SCAN predicts that Pt has a spin magnetic moment μ<sub>S</sub> on the platinum atom of 0.29 Bohr magnetons.